Calculated properties

r2SCAN+rVV10 gives a short-circuited Rh(111)/wurtzite GaN(0001)/Rh(111) capacitor (8 cation planes thick, fcc Rh strained to fit the film, abrupt single-domain model, planes counted from the interface that the polarization points away from) (remark: not checked against measurements) an out-of-plane polar cation-anion offset in cation plane 7 of 0.64 Å and an out-of-plane polar cation-anion offset in cation plane 8 of 0.70 Å.
r2SCAN+rVV10 gives a pseudomorphic V overlayer on Ir(100) a biaxial misfit strain (positive if stretched) (against its own bcc (100)) of -8.9 % and a biaxial misfit strain (positive if stretched) (against fcc (100) at the same volume per atom) of 2.3 %.
B2GP-PLYP-D3(BJ)//ωB97X-D3(BJ) predicts that the gas-phase ion-pair formation e⁻ + MoO(OMe)2 → MoO(OMe)⁻ + OCH3⁺ (rearranged) + e⁻ (remark: not checked against measurements; a ground state's spin is unsure) has a thermochemical threshold energy at 0 K of 10.27 eV.
rev-vdW-DF2//r2SCAN+rVV10 predicts that the reaction [C4H9O3P]H* + MoO2Cl2 → [C4H9O3P]MoO2Cl* + HCl at a full inhibitor layer of butylphosphonic acid (bound by BuPO3H2 + OH* → PC4H10O3* + H2O; 0.7 per nm²) on methylated amorphous SiO2 (a model of SiOCH), with 2.8 Si-CH3 and 1.4 OH per nm² (1.45 nm² cell) (remark: not checked against measurements; from a constrained structure, not a true saddle; one patch of a glass that a learned potential made; the constraint may raise the top; the slab may have a lower form) has a transition-state energy (relative to the separated reactants) of -0.32 eV and an activation barrier (from the adsorbed state) of 0.54 eV.
TASK on r2SCAN geometries predicts that the anti-phase boundary on the (110) plane in gallium arsenide in F-43m, no. 216 (after sliding sideways from the ideal structure, under 3% tensile strain along the plane's normal, counting the work against that constant stress, repeated every 31 Å) (remark: not checked against measurements) has a calculated band gap narrowing of 0.331 eV, a valence band edge relative to the perfect crystal's of 0.234 eV and a conduction band edge relative to the perfect crystal's of -0.097 eV.
transition-state theory on r2SCAN+rVV10 gives the reaction O-H* + BuCCH → O-(BuCCH·H)* (BuCCH = 1-hexyne) on amorphous HfO<sub>2</sub> with 6.7 OH/nm² (1.19 nm² cell, gas at 10 Pa) (remark: this method missed its lab check on sticking probabilities; a lower path may exist; one patch of a glass that a learned potential made) a log10 of the net rate per site in s⁻¹, ignoring competing reactions (150 °C) of -9.9, a log10 of the net rate per site in s⁻¹, ignoring competing reactions (250 °C) of -8.4, a log10 of the net rate per site in s⁻¹, ignoring competing reactions (350 °C) of -7.4 and a log10 of the net rate per site in s⁻¹, ignoring competing reactions (450 °C) of -6.6.
transition-state theory on rev-vdW-DF2//r2SCAN+rVV10 gives the reaction [C4H7O]* + HfCp(NMe2)3 → NMe2* + [C4H7O]Hf(C5H5)(NMe2)2* (HfCp(NMe2)3 = (cyclopentadienyl)tris(dimethylamido)hafnium) at a full inhibitor layer of butanal (bound by butanal → C4H7O* + ½ H2; 4.0 per nm²) on W (110), bare (1.48 nm² cell, gas at 10 Pa) (remark: not checked against measurements; from a constrained structure, not a true saddle; the final products' energy is unknown; with estimated vibrations) a log10 of the net rate per site in s⁻¹, ignoring competing reactions (150 °C) of -55.0, a log10 of the net rate per site in s⁻¹, ignoring competing reactions (250 °C) of -45.8 and a log10 of the net rate per site in s⁻¹, ignoring competing reactions (350 °C) of -39.6.
r²SCAN predicts that a Ga atom (neighbours O at 1.79, 1.84, 1.86 and 1.94 Å; nearest metal Ga at 2.83 Å; 4.41 Å from the defect) at an O vacancy (charge +1; the missing O was bonded to 2 In and 2 Ga; nearest metals Ga at 1.7 Å, In at 2.0 Å, In at 2.4 Å, Ga at 2.5 Å and Ga at 3.4 Å) in a-InGaO (In:Ga = 1:2) (remark: a learned potential made the glass; this form is never the stable one in HSE06) has a net s spin on the atom (in its PAW sphere) of 0.003 electrons, a net p spin on the atom (in its PAW sphere) of 0.003 electrons and a net d spin on the atom (in its PAW sphere) of 0.000 electrons.
ωB97M-V//ωB97X-D3(BJ) predicts that gaseous SnCl4(NCMe) (name: (acetonitrile)tetrachlorotin) has a Cl 3p share of the extra electron's orbital in the fragmented anion of 49 %, a Sn 5s share of the extra electron's orbital in the fragmented anion of 35 %, a Sn 5p share of the extra electron's orbital in the fragmented anion of 12 % and a root-mean-square radius of the extra electron's orbital in the fragmented anion of 2.3 Å.
transition-state theory on HSE06-D3(BJ)//r2SCAN+rVV10 gives the reaction [C2H5O]* + Mo(cht)(CO)3 → [C2H5O]Mo(cht)(CO)2* + CO (Mo(cht)(CO)3 = tricarbonyl(cycloheptatriene)molybdenum) at a full inhibitor layer of ethanol (bound by EtOH + OH* → C2H5O* + H2O; 5.4 per nm²), less one molecule per cell, on amorphous Al<sub>2</sub>O<sub>3</sub> with 7.2 OH/nm² (1.11 nm² cell, gas at 10 Pa) (remark: not checked against measurements; a spectator ligand has slipped on or left its metal; from a constrained structure, not a true saddle; one patch of a glass that a learned potential made; the slab has a lower form; with estimated vibrations) a Arrhenius activation energy of the reaction from the adsorbed state (250 °C) of 1.39 eV, a log10 of the rate constant of the reaction from the adsorbed state in s⁻¹ (250 °C) of -0.3, a log10 of the reverse rate constant in s⁻¹ (250 °C) of 10.6 and a log10 of the reaction probability per collision (250 °C) of -10.8.
ωB97M-V/C-PCM//B3LYP-D4 gives the aqueous cleavage of the Y-O bond of Y(OH)2(H2O)-OSi(OH)3 (a cluster model of a silicate of Y) by water (3 further explicit waters, in pure water, hydrolysis) (remark: this method missed its lab check; the metal has fewer neighbors than in many solids, so may react far more easily than its film; the metal may hold too few waters; ωB97M-V's barriers on metals are below measured ones; forms with a further bridge, which can be much lower, were left out) a Gibbs energy barrier at 25 °C (largest rise from the reactants or any minimum reached first) of 70.8 kJ/mol and a log10 of the Eyring rate per bond in s⁻¹ (25 °C, in pure water) of 0.4.
r2SCAN+rVV10 gives vacancy-compensated B-doped Pca2₁ HfO<sub>2</sub>, B on 6.25% of cation sites and vacancies on 1.56% of O sites (stress-free, one quasi-random Hf30B2O63 cell, uniform polarization reversal with oxygen crossing the cation planes, through Pbcm) (remark: this method missed its lab check; real films switch at far lower fields) an intrinsic coercive field from the path's steepest slope (forward) of 37.8 MV/cm and an intrinsic coercive field from the path's steepest slope (backward) of 24.5 MV/cm.
r²SCAN gives a Zn atom (bonded to 4 O; 3.82 Å from the defect) at interstitial H (charge +1; as a hydroxyl; nearest metals Zn at 2.6 Å, Zn at 2.6 Å, In at 2.8 Å, In at 2.9 Å and Ga at 3.2 Å) in low-density a-InGaZnO<sub>4</sub> model with ρ = 5.24 g·cm⁻³ (remark: such values missed their lab check; a learned potential made the glass) a quadrupole coupling C_Q of ⁶⁷Zn of -25.6 MHz and a field-gradient asymmetry η of 0.74.
harmonic transition-state theory on rev-vdW-DF2 gives MoOCl<sub>4</sub>(a) → MoOCl<sub>3</sub>(a) + Cl(a) on the Mo(110) surface with a preadsorbed oxygen density of 10.7 atoms/nm² (1.12 nm² cell) (remark: this method missed its lab check on clean surfaces' barriers; the layer rearranges into a higher form than its reference, and a lower one may exist; a pose with a barely broken bond is lower; an adsorbed state may be short-lived; it may split as it lands; the layer has a lower arrangement that the search missed; the barrier may be far too high, as the path may not begin at the reactant's lowest pose; a lower path, on which other bonds change too, may exist; may be too fast, as any rise to the separated fragments isn't counted) a log10 of the forward rate constant in s⁻¹ (200 °C) of 7.2, a log10 of the forward rate constant in s⁻¹ (300 °C) of 8.1 and a log10 of the forward rate constant in s⁻¹ (400 °C) of 8.7.
transition-state theory on RPBE//r2SCAN+rVV10 gives the etch step (*Ge)2(*SiH)GeH + HF(g) → (*Ge)2(*SiH)GeF + H2(g) (HF replacing H) on Si<sub>0.5</sub>Ge<sub>0.5</sub>(100)-(2×1), with one H on each dimer atom (1.22 nm² cell) (remark: r2SCAN+rVV10 missed its lab check on barriers; a lower path may exist; one random arrangement of the alloy) a log10 of the rate of crossing the barrier in s⁻¹ (from the gas at 1 Torr, per free site, 25 °C) of -19.9, a log10 of the rate of crossing the barrier in s⁻¹ (from the gas at 1 Torr, per free site, 250 °C) of -9.8 and a log10 of the rate of crossing the barrier in s⁻¹ (from the gas at 1 Torr, per free site, 600 °C) of -4.3.
RPBE//rev-vdW-DF2 predicts that the reaction Al(acac)Cl2* → Al(acac)Cl* + Cl* on Al/Co-terminated CoAl(110) (acac: acetylacetonate) (remark: this method puts whole depositions too far uphill; the program warned about an electronic state) has a reaction energy (each species adsorbed separately) of -0.20 eV.
r2SCAN on r2SCAN+rVV10 geometries predicts that a freestanding (001)-oriented HfO<sub>2</sub> thin film 6 cation layers thick, cut from the ferroelectric orthorhombic Pca2_1 phase (polar axis c, 1×2 cell, with 2 × (OH⁻ added on the positive face and H⁺ added on the negative face), doped with 1 La for Hf and 1 interstitial H per 52 Å² cell, dopants in the outermost cation layer at the polarization's negative face) (remark: not checked against measurements; sensitive to the arrangement of H) has a change on doping in the vacuum-level step (polarization's positive face minus polarization's negative face) of 0.48 eV.
ωB97X-D3(BJ) gives gaseous Ir(C2H4)2⁻ (singlet, anion of: bis(ethylene)iridium) a shortest Ir-C distance (center to ligand) of 2.039 Å, a longest Ir-C distance (center to ligand) of 2.100 Å and a C2H4-Ir-C2H4 angle of 143 degrees.
RPBE gives Cl substituting for Si at the coincidence interface of tetragonal MoSi2(110) with Ta-terminated WC-type TaN(0001) (one solute atom per 0.71 nm², matched at 4:9 surface cells, rotated by 0.1°, TaN strained by 2.8% and 2.5%) (remark: not checked against measurements; an idealized interface, with no sites tried inside the TaN) a segregation energy from a substitutional site in bulk MoSi2 (negative if bound) (most stable site) of -1.19 eV.
RPBE//rev-vdW-DF2 gives the reaction Ir(EtCp)(cod)* → Ir(cyclo[CCH2CH2CHCHCH2CH2CH])(EtCp)* + H* on Ir(111) precovered with 0.6 (EtCp) per nm² (1.61 nm² cell, cod: 1,5-cyclooctadiene) (remark: any barrier to entering the layer is left out) an energy of the transition state relative to the gas-phase reactant of 1.64 eV.
transition-state theory with Eckart tunneling on ωB97M-V//ωB97X-D3(BJ) predicts that the gas-phase reaction Ti(N(CH3)2)4 + Si(NH2)4 → Ti(NHSi(NH2)3)(N(CH3)2)3 + HN(CH3)2 (second reactant: a molecular model of an amino group; surface modeled: silicon nitride) (remark: not checked against measurements; another of the model's groups binds in the highest saddle, which may lie too low) has a log10 of the reaction probability per collision (100 °C, high-pressure limit) of -12.7, a log10 of the reaction probability per collision (200 °C, high-pressure limit) of -11.7, a log10 of the reaction probability per collision (300 °C, high-pressure limit) of -10.9 and a log10 of the reaction probability per collision (400 °C, high-pressure limit) of -10.4.
r2SCAN+rVV10 predicts that AlMe3 adsorbed on GaN(10-10), with one NH2 on each top Ga and one H on each top N (coverage 1.01 per nm², intact) has a net Bader charge on the adsorbate of 0.01 e and a vacuum level shift on adsorption of 1.03 eV.
HSE predicts that Al on Sn's site next to a vacancy of O in rutile SnO2 in P42/mnm (charge +2, spin 1/2, about Cs symmetry, nucleus: Sn with 6 O at 2.04 to 2.08 Å, 4.63 Å from the atom with the most spin) has a net spin on the atom (in its Voronoi cell) of 0.000 electrons.
r2SCAN-D4//PBE0-D3(BJ) gives the gas-phase reaction ZrCl4 + HF → ZrFCl3 + HCl (remark: not checked against measurements; the reactants first form a complex; the barrier from the reactants' complex may be much higher) an activation enthalpy at 298 K (one step, from separated reactants) of -14.2 kJ/mol.
r2SCAN ΔSCF gives the C<sub>O</sub>-C<sub>O</sub> complex in bixbyite indium oxide (charge +2, atom: In with 4 O at 2.10 to 2.15 Å and 2 C at 2.27 Å, 2.3 Å from the defect) (remark: such values missed their lab check, which had only other elements) a core-level In 3d binding-energy shift (relative to the same site in the perfect crystal) of 1.10 eV, a core-level In 3d binding-energy shift (relative to the mean over In's sites in the perfect crystal) of 1.11 eV, an initial-state part of the In 3d shift (relative to the same site in the perfect crystal) of 1.27 eV and a final-state (screening) part of the In 3d shift (relative to the same site in the perfect crystal) of -0.17 eV.
CCSD(T)//ωB97X-D3(BJ) gives gaseous Al(NH2)3 (name: triamidoaluminium) (remark: not checked against measurements) an adiabatic ionization energy of 9.04 eV.
ωB97M-V/SMD//B3LYP-D4 with no outer waters gives the exchange equilibrium [SiO(H<sub>2</sub>SiO<sub>4</sub>)(OH)<sub>2</sub>]^2- + H<sub>4</sub>SiO<sub>4</sub> <=> [SiO(H<sub>2</sub>SiO<sub>4</sub>)(H<sub>3</sub>SiO<sub>4</sub>)(OH)]^2- + H<sub>2</sub>O in aqueous medium (ligand, in any protonation state: silicate) (remark: not checked against measurements, and ωB97M-V/SMD's mean absolute error on binding constants is 8.1 log units) a log10 of the equilibrium constant at 25 °C of 6.9 and a standard Gibbs energy of reaction at 25 °C of -39.6 kJ/mol.
RPBE//rev-vdW-DF2 predicts that SiFI adsorbed on Si-terminated NiSi2(111) (remark: the same calculation in rev-vdW-DF2 missed its lab check; some starts fell apart, so it may be short-lived) has a formation energy (against HF(g), SiH4(g), HI(g) and H2(g)) of -1.59 eV.
HSE06 on r2SCAN geometries gives an O atom (bonded to 4 In at 2.14 to 2.25 Å) in amorphous In-Zn oxide (In:Zn = 2:1) (defect-free, quenched sample 2) (remark: such values missed their lab check; a learned potential made the glass) a quadrupole coupling C_Q of ¹⁷O of -1.95 MHz.
r²SCAN gives a substitutional vanadium impurity in diamond-cubic germanium in Fd-3m, no. 227 (charge -1, 2 unpaired electrons) an on-site force constant of V (in any direction) of 12.0 eV/Å².
r²SCAN gives Pca2_1 HfO<sub>2</sub>:(Y,Sc) with 6.25% Y and 6.25% Sc on the cation sublattice and 3.12% charge-compensating V_O on the O sublattice (stress-free, one quasi-random Hf28Y2Sc2O62 cell) a mean static permittivity (at fixed strain) of 21.6, a static permittivity along the long axis a (at fixed strain) of 19.3, a static permittivity along b (at fixed strain) of 22.2 and a static permittivity along the polar axis c (at fixed strain) of 23.4.
r2SCAN+rVV10 predicts that wurtzite GaN with Zn on 16.7% of the cation sites and Si on 16.7% of the cation sites ((0001) film at -2% biaxial strain, one quasi-random Ga32Zn8Si8N48 cell) has an effective coordination number of Ga of 3.9, a mean bond length of Ga of 1.917 Å, an effective coordination number of Zn of 3.9, a mean bond length of Zn of 1.985 Å, an effective coordination number of Si of 3.9 and a mean bond length of Si of 1.757 Å.